{"formula": "In₂Ga₄P₃Sb₃", "sg": "No. 25", "case": "neutral interstitial oxygen, 24-atom cell, from the pure elements", "xc": "PBEsol", "defect formation energy [eV]": -1.79}
{"formula": "ZrSnSe4", "sg": "P-3m1", "case": "neutral Sn-on-Zr antisite, 24-atom cell, from the pure elements", "xc": "PBE", "remark": "doubtful: it includes the strain energy of another functional's geometry", "defect formation energy [eV]": 3.60}
{"formula": "W₃MoS₈", "sg": "No. 25", "case": "neutral sulfur vacancy (site 4 of 4), 24-atom cell, from the pure elements", "xc": "SevenNet-l3i5+D3(BJ) (machine-learned potential)", "defect formation energy [eV]": 3.28}
{"formula": "HfZr₇N₈", "sg": "No. 12", "case": "neutral zirconium vacancy (site 4 of 4), 32-atom cell, from the pure elements", "xc": "r2SCAN", "remark": "doubtful", "defect formation energy [eV]": 2.29}
{"formula": "Pt4GeSi3", "sg": "Pm", "case": "neutral H interstitial, 32-atom cell, from the pure elements", "xc": "r²SCAN+D3(BJ)", "remark": "doubtful: it includes the strain energy of another functional's geometry", "defect formation energy [eV]": 1.34}
{"formula": "CuP₂", "sg": "No. 14", "case": "neutral phosphorus vacancy (5-fold site), 24-atom cell, P-rich", "xc": "PET-OMAD-S+D3(BJ) (machine-learned potential)", "defect formation energy [eV]": 2.41}
{"formula": "Zr₃Ti₂Si₃", "sg": "No. 193", "case": "neutral titanium vacancy, 32-atom cell, from the pure elements", "xc": "PBE", "defect formation energy [eV]": 3.15}
{"formula": "Ag₄In₂SnSb", "sg": "No. 25", "case": "neutral antimony antisite on the tin site, 32-atom cell, from the pure elements", "xc": "PBE", "defect formation energy [eV]": 0.11}
{"formula": "Zn₂SiGeAs₄", "sg": "No. 82", "case": "neutral zinc vacancy (site 1 of 2), 40-atom cell, from the pure elements", "xc": "r2SCAN", "remark": "doubtful", "defect formation energy [eV]": 2.45}
{"formula": "InAl₅PAs₅", "sg": "No. 8", "case": "neutral arsenic vacancy (site 5 of 5), 36-atom cell, from the pure elements", "xc": "PBEsol", "defect formation energy [eV]": 3.28}
{"formula": "InGaAsSb", "sg": "No. 156", "case": "neutral antimony antisite on the gallium site, 36-atom cell, from the pure elements", "xc": "PBEsol", "remark": "doubtful", "defect formation energy [eV]": 1.63}
{"formula": "Ta₅NbN₆", "sg": "No. 8", "case": "neutral tantalum vacancy (site 1 of 4), 24-atom cell, from the pure elements", "xc": "PBE", "defect formation energy [eV]": 4.80}